DFT results

* tetragonal (P42/nmc) Hf0.5Zr0.5O2 with Si on 3.12% of the cation sites and Ce on 3.12% of the cation sites, stress-free, one quasi-random Hf15Zr15SiCeO64 cell: r2SCAN+rVV10 (remark: not checked against measurements; the tetragonal cell is distorted, and is tetragonal only on average) orientationally averaged ε_∞ 4.92
* tetragonal P42/nmc ZrO2 with Mg and Ta substituting 6.25% and 12.5% of the cations, respectively, stress-free, one quasi-random Zr26Ta4Mg2O64 cell: DFT-PBEsol (remark: not checked against measurements) orientationally averaged ε_∞ 5.53
* cation-codoped polar orthorhombic HfO2 containing Sr (3.12% of cation sites) and W (3.12% of cation sites), stress-free, one quasi-random Hf30SrWO64 cell: r2SCAN+rVV10 (remark: not checked against measurements) orientationally averaged ε_∞ 4.78
* ZrO2:Sc,Cl (P21/c monoclinic) with 6.25% cation-site Sc and 3.12% anion-site Cl, stress-free, one quasi-random Zr30Sc2O62Cl2 cell: r2SCAN+rVV10 (remark: not checked against measurements) orientationally averaged ε_∞ 4.96
* polar orthorhombic (Pca21) Hf0.25Zr0.75O2 with Si on 6.25% of the cation sites, stress-free, one quasi-random Zr23Hf7Si2O64 cell: r2SCAN+rVV10 (remark: not checked against measurements; a more distorted form of the stress-free polar phase is lower) orientationally averaged ε_∞ 4.87
* cation-codoped polar orthorhombic ZrO2 containing Ge (6.25% of cation sites) and Ce (6.25% of cation sites), stress-free, one quasi-random Zr28Ge2Ce2O64 cell: DFT (LDA) (remark: not checked against measurements) orientationally averaged ε_∞ 5.60
* Si-doped monoclinic Hf0.75Zr0.25O2 (P21/c) with 3.12% of cation sites substituted, stress-free, one quasi-random Hf23Zr8SiO64 cell: DFT-HSE06 (remark: not checked against measurements) orientationally averaged ε_∞ 4.30
* tetragonal P42/nmc ZrO2 co-doped with Al on 3.12% of cation sites and Cl on 1.56% of anion sites, stress-free, one quasi-random Zr31AlO63Cl cell: DFT-PBEsol (remark: not checked against measurements) orientationally averaged ε_∞ 5.53
* tetragonal (P42/nmc) ZrO2 with Sr on 3.12% of the cation sites, compensating vacancies on 1.56% of the O sites and uncompensated vacancies on 3.12% of the O sites, stress-free, one quasi-random Zr31SrO61 cell: DFT (LDA) (remark: not checked against measurements) orientationally averaged ε_∞ 6.05
* polar orthorhombic (Pca21) Hf0.5Zr0.5O2 with La on 6.25% of the cation sites, Y on 6.25% of the cation sites and compensating vacancies on 3.12% of the O sites, stress-free, one quasi-random Hf14Zr14La2Y2O62 cell: DFT-r2SCAN (remark: not checked against measurements) orientationally averaged ε_∞ 4.73
* cation-codoped polar orthorhombic ZrO2 containing Zn (6.25% of cation sites) and W (6.25% of cation sites), stress-free, one quasi-random Zr28Zn2W2O64 cell: DFT (LDA) (remark: not checked against measurements) orientationally averaged ε_∞ 5.65
* polar orthorhombic (Pca21) Hf0.5Zr0.5O2 with Y on 6.25% of the cation sites and P on 6.25% of the cation sites, stress-free, one quasi-random Hf14Zr14Y2P2O64 cell: DFT-HSE06 (remark: not checked against measurements) orientationally averaged ε_∞ 4.36
* cation-codoped polar orthorhombic Hf0.5Zr0.5O2 containing Sr (6.25% of cation sites) and Nb (12.5% of cation sites), stress-free, one quasi-random Hf13Zr13Nb4Sr2O64 cell: DFT-HSE06 (remark: not checked against measurements) orientationally averaged ε_∞ 4.63
* cation-codoped polar orthorhombic HfO2 containing Sr (6.25% of cation sites) and Mo (6.25% of cation sites), stress-free, one quasi-random Hf28Sr2Mo2O64 cell: DFT-r2SCAN (remark: not checked against measurements) orientationally averaged ε_∞ 4.89
* polar orthorhombic (Pca21) ZrO2 with Ge on 6.25% of the cation sites and Sn on 6.25% of the cation sites, stress-free, one quasi-random Zr28Ge2Sn2O64 cell: DFT (LDA) (remark: not checked against measurements) orientationally averaged ε_∞ 5.40
* strontium and tantalum co-doped Hf0.5Zr0.5O2, monoclinic P21/c polymorph, 6.25% and 12.5% of cation sites respectively, stress-free, one quasi-random Hf13Zr13Ta4Sr2O64 cell: r2SCAN+rVV10 (remark: not checked against measurements) orientationally averaged ε_∞ 4.78